ordered Ga₀.₅Al₀.₅N(112̄0) slab (space group P3m1, no. 156), 9.5-Å-thick slab
functional: HSE06@PBE
ionization potential: 6.7 eV

rock-salt BaS (space group Fm-3m), (001) surface, 19.3 Å film
functional: PBE
ionization potential: 4.2 eV
experiment: BaS (cubic, Fm-3m): ionisation energy = 4.9 eV (298 K, photoelectric threshold)

ordered TiNCl₀.₅Br₀.₅, ultrathin sheet
functional: HSE06
remark: doubtful
ionization potential: 6.9 eV

Y₂OTe₂(112̄0) slab (space group P6̄m2, no. 187), 8.0-Å-thick slab
functional: HSE06@PBE
ionization potential: 4.7 eV

ordered Sn₀.₅Si₀.₅SSe (space group Pm, no. 6), ultrathin sheet, 2L
functional: revPBE+D3(BJ)
remark: doubtful
ionization potential: 5.4 eV

Cu₃In₂AlO₆(100) slab (space group C2/m, no. 12), 14.3-Å-thick slab
functional: LDA
ionization potential: 5.9 eV

ordered GaTe₀.₅Se₀.₅, ultrathin sheet
functional: PBEsol
remark: doubtful
ionization potential: 5.4 eV

HfSe₂, ultrathin sheet
functional: HSE03
ionization potential: 6.0 eV